Calculated properties

Crystal & Space group & Case & Method & Remark & Δγ per 1% of sites (dilute random solution estimate) [mJ/m²] \\
\hline
Al & No. 225 & Ta substituting for Al at an intrinsic stacking fault (ISF) on (111) & r2SCAN (VASP) & this method missed its lab check; the reference site may not be converged; no larger than its uncertainty & -7.0 \\
Cu & No. 225 & Bi_Cu at the ESF on the (111) plane & r²SCAN & this method missed its lab check & -11.3 \\
Ir & No. 225 & Fe substituting for Ir at an intrinsic stacking fault (ISF) on (111) & r²SCAN & this method missed its lab check & -19.6 \\
Ru & No. 194 & Pd substituting for Ru at the I2 intrinsic stacking fault on (0001) & r²SCAN & this method missed its lab check; the reference site may not be converged & -19.0 \\
Au & No. 225 & Mg substituting for Au at an intrinsic stacking fault (ISF) on (111) & r2SCAN (VASP) & this method missed its lab check & -1.1 \\
Rh & No. 225 & Ti substituting for Rh at an intrinsic stacking fault (ISF) on (111) & r²SCAN & this method missed its lab check & -16.4 \\
Pt & Fm-3m & Au on Pt's site at the coherent twin boundary on (111) & r²SCAN & this method missed its lab check & -1.0 \\